Formula, Space group, Theory, Calculated direct band gap [eV]
Cu2MgGeTe4, I-42m, DFT-HSE06, 0.95